Crystal  Symmetry  Functional  Volume [Å³/atom]
Mg3O2Se  #71  DFT (r2SCAN)  13.2